[r2SCAN] Mg5In2Sn2 (C2/m): reflectivity for light of wavelength 450 nm = 75 %, reflectivity for light of wavelength 550 nm = 73 %, reflectivity for light of wavelength 633 nm = 71 %, reflectivity for light of wavelength 650 nm = 71 %